Calculated properties

Crystal  System  Method  Remark  ¹³⁹La isotropic hyperfine coupling constant [MHz]  Anisotropic HF constant b of ¹³⁹La (defined by A∥ = a + 2b) [MHz]
A-lanthanum oxide  point defect Cr_La, charge 0, spin 3/2, about Cs symmetry, nucleus: La with 7 O at 2.34 to 2.74 Å, 3.38 Å from the atom with the most spin, mean of 3 alike  r²SCAN on HSE06 geometries  hardly checked against measurements for such a metal; the isotropic part lacks core polarization  10.6  0.59